First-principles data

With r²SCAN+rVV10, we obtain for a-Si26.2Sr16.1O36.4N21.4 (remark: a learned potential made the glass) a Cahill-Pohl minimum thermal conductivity at 300 K of 1.0 W/(m K), a Cahill-Pohl minimum thermal conductivity at high temperature of 1.2 W/(m K), a longitudinal speed of sound of 5.76 km/s and a transverse speed of sound of 3.18 km/s.

With r²SCAN+rVV10, we obtain for amorphous Ta62Zr27Si6Ba5 oxide (remark: a learned potential made the glass) a Cahill-Pohl minimum thermal conductivity at 300 K of 0.78 W/(m K), a Cahill-Pohl minimum thermal conductivity at high temperature of 0.85 W/(m K), a longitudinal speed of sound of 4.23 km/s and a transverse speed of sound of 2.28 km/s.

With r²SCAN+rVV10, we obtain for a-In-Ge-Mg-O (cation ratio In:Ge:Mg = 58:23:19) (remark: a learned potential made the glass) a Cahill-Pohl minimum thermal conductivity at 300 K of 0.92 W/(m K), a Cahill-Pohl minimum thermal conductivity at high temperature of 1.0 W/(m K), a longitudinal speed of sound of 5.03 km/s and a transverse speed of sound of 2.53 km/s.

With r²SCAN+rVV10, we obtain for a-Al-Ta-O (cation ratio Al:Ta = 60:40) (remark: a learned potential made the glass) a Cahill-Pohl minimum thermal conductivity at 300 K of 0.98 W/(m K), a Cahill-Pohl minimum thermal conductivity at high temperature of 1.1 W/(m K), a longitudinal speed of sound of 5.11 km/s and a transverse speed of sound of 2.82 km/s.

Calculations on a-Si19.6Al17.4O58.6N4.4 with r²SCAN+rVV10 (remark: a learned potential made the glass) yield a Cahill-Pohl minimum thermal conductivity at 300 K of 1.3 W/(m K), a Cahill-Pohl minimum thermal conductivity at high temperature of 1.5 W/(m K), a longitudinal speed of sound of 6.97 km/s and a transverse speed of sound of 4.03 km/s.

Calculations on a-La-Pb-O (cation ratio La:Pb = 50:50) with r²SCAN+rVV10 (remark: a learned potential made the glass; the cells have voids) yield a Cahill-Pohl minimum thermal conductivity at 300 K of 0.44 W/(m K), a Cahill-Pohl minimum thermal conductivity at high temperature of 0.45 W/(m K), a longitudinal speed of sound of 2.93 km/s and a transverse speed of sound of 1.54 km/s.

Calculations on amorphous germanium-antimony-selenium (49 at.% Ge, 12 at.% Sb and 39 at.% Se) with r²SCAN+rVV10 (remark: a learned potential made the glass; its conductivities tend to be high) yield a Cahill-Pohl minimum thermal conductivity at 300 K of 0.39 W/(m K), a Cahill-Pohl minimum thermal conductivity at high temperature of 0.40 W/(m K), a longitudinal speed of sound of 3.04 km/s and a transverse speed of sound of 1.68 km/s.

With r²SCAN+rVV10, we obtain for a-Al39.8La4.9O31.5N23.8 (remark: a learned potential made the glass) a Cahill-Pohl minimum thermal conductivity at 300 K of 1.3 W/(m K), a Cahill-Pohl minimum thermal conductivity at high temperature of 1.7 W/(m K), a longitudinal speed of sound of 7.73 km/s and a transverse speed of sound of 4.29 km/s.

With r²SCAN+rVV10, we obtain for amorphous Si15Sb9Te76 (remark: a learned potential made the glass; its conductivities tend to be high) a Cahill-Pohl minimum thermal conductivity at 300 K of 0.22 W/(m K), a Cahill-Pohl minimum thermal conductivity at high temperature of 0.22 W/(m K), a longitudinal speed of sound of 2.12 km/s and a transverse speed of sound of 1.15 km/s.

With r²SCAN+rVV10, we obtain for amorphous arsenic-tellurium-selenium (11 at.% As, 28 at.% Te and 61 at.% Se) (remark: a learned potential made the glass; its conductivities tend to be high) a Cahill-Pohl minimum thermal conductivity at 300 K of 0.25 W/(m K), a Cahill-Pohl minimum thermal conductivity at high temperature of 0.25 W/(m K), a longitudinal speed of sound of 2.14 km/s and a transverse speed of sound of 1.15 km/s.

Calculations on a-Hf22Al18.8O33.2N26 with r²SCAN+rVV10 (remark: a learned potential made the glass) yield a Cahill-Pohl minimum thermal conductivity at 300 K of 1.1 W/(m K), a Cahill-Pohl minimum thermal conductivity at high temperature of 1.2 W/(m K), a longitudinal speed of sound of 5.57 km/s and a transverse speed of sound of 2.94 km/s.

Calculations on a-ZTO (Zn:Sn = 55:45) with r²SCAN+rVV10 (remark: a learned potential made the glass) yield a Cahill-Pohl minimum thermal conductivity at 300 K of 0.96 W/(m K), a Cahill-Pohl minimum thermal conductivity at high temperature of 1.1 W/(m K), a longitudinal speed of sound of 5.12 km/s and a transverse speed of sound of 2.58 km/s.

Calculations on amorphous germanium-antimony-selenium-sulfur (10 at.% Ge, 25 at.% Sb, 55 at.% Se and 10 at.% S) with r²SCAN+rVV10 (remark: a learned potential made the glass; its conductivities tend to be high) yield a Cahill-Pohl minimum thermal conductivity at 300 K of 0.27 W/(m K), a Cahill-Pohl minimum thermal conductivity at high temperature of 0.27 W/(m K), a longitudinal speed of sound of 2.28 km/s and a transverse speed of sound of 1.24 km/s.

With r²SCAN+rVV10, we obtain for a-SiN0.786 (mass density 2.637 g cm⁻³) (remark: a learned potential made the glass) a Cahill-Pohl minimum thermal conductivity at 300 K of 1.4 W/(m K), a Cahill-Pohl minimum thermal conductivity at high temperature of 1.9 W/(m K), a longitudinal speed of sound of 9.04 km/s and a transverse speed of sound of 5.35 km/s.

With r²SCAN+rVV10, we obtain for a-Ta-Nb-Zr-Y-O (cation ratio Ta:Nb:Zr:Y = 38:30:22:10) (remark: a learned potential made the glass) a Cahill-Pohl minimum thermal conductivity at 300 K of 0.84 W/(m K), a Cahill-Pohl minimum thermal conductivity at high temperature of 0.91 W/(m K), a longitudinal speed of sound of 4.57 km/s and a transverse speed of sound of 2.44 km/s.

Calculations on amorphous In47Zn30Ga23 oxide with r²SCAN+rVV10 (remark: a learned potential made the glass) yield a Cahill-Pohl minimum thermal conductivity at 300 K of 0.92 W/(m K), a Cahill-Pohl minimum thermal conductivity at high temperature of 1.0 W/(m K), a longitudinal speed of sound of 4.96 km/s and a transverse speed of sound of 2.50 km/s.

Calculations on a-Ti-Pb-Nb-O (cation ratio Ti:Pb:Nb = 65:19:16) with r²SCAN+rVV10 (remark: a learned potential made the glass) yield a Cahill-Pohl minimum thermal conductivity at 300 K of 0.92 W/(m K), a Cahill-Pohl minimum thermal conductivity at high temperature of 1.0 W/(m K), a longitudinal speed of sound of 4.93 km/s and a transverse speed of sound of 2.59 km/s.

With r²SCAN+rVV10, we obtain for a-Hf24.3Zr13.1O38.2N24.4 (remark: a learned potential made the glass) a Cahill-Pohl minimum thermal conductivity at 300 K of 0.96 W/(m K), a Cahill-Pohl minimum thermal conductivity at high temperature of 1.1 W/(m K), a longitudinal speed of sound of 5.21 km/s and a transverse speed of sound of 2.71 km/s.

Calculations on a-Si0.677C0.323:H (35 at.% H, mass density 1.864 g cm⁻³) with r²SCAN+rVV10 (remark: a learned potential made the glass; the alloy has partly unmixed) yield a Cahill-Pohl minimum thermal conductivity at 300 K of 1.1 W/(m K), a Cahill-Pohl minimum thermal conductivity at high temperature of 1.4 W/(m K), a longitudinal speed of sound of 6.34 km/s and a transverse speed of sound of 3.78 km/s.

Calculations on a-Si0.435N0.565:H (31 at.% H, mass density 2.412 g cm⁻³) with r²SCAN+rVV10 (remark: a learned potential made the glass) yield a Cahill-Pohl minimum thermal conductivity at 300 K of 1.5 W/(m K), a Cahill-Pohl minimum thermal conductivity at high temperature of 2.0 W/(m K), a longitudinal speed of sound of 7.79 km/s and a transverse speed of sound of 4.52 km/s.

Calculations on a-Hf-Ba-Ti-O (cation ratio Hf:Ba:Ti = 48:40:12) with r²SCAN+rVV10 (remark: a learned potential made the glass) yield a Cahill-Pohl minimum thermal conductivity at 300 K of 0.67 W/(m K), a Cahill-Pohl minimum thermal conductivity at high temperature of 0.71 W/(m K), a longitudinal speed of sound of 3.97 km/s and a transverse speed of sound of 2.07 km/s.

With r²SCAN+rVV10, we obtain for amorphous Al-doped SiO2 (20 cation % Al) (remark: a learned potential made the glass) a Cahill-Pohl minimum thermal conductivity at 300 K of 1.1 W/(m K), a Cahill-Pohl minimum thermal conductivity at high temperature of 1.2 W/(m K), a longitudinal speed of sound of 6.10 km/s and a transverse speed of sound of 3.56 km/s.

With r²SCAN+rVV10, we obtain for a-Si0.34C0.3N0.36:H (50 at.% H, mass density 1.943 g cm⁻³) (remark: a learned potential made the glass) a Cahill-Pohl minimum thermal conductivity at 300 K of 1.6 W/(m K), a Cahill-Pohl minimum thermal conductivity at high temperature of 2.2 W/(m K), a longitudinal speed of sound of 7.57 km/s and a transverse speed of sound of 4.30 km/s.

With r²SCAN+rVV10, we obtain for a-Y14.5Si12.9Al11.8O51.7N9.1 (remark: a learned potential made the glass) a Cahill-Pohl minimum thermal conductivity at 300 K of 1.1 W/(m K), a Cahill-Pohl minimum thermal conductivity at high temperature of 1.4 W/(m K), a longitudinal speed of sound of 6.36 km/s and a transverse speed of sound of 3.41 km/s.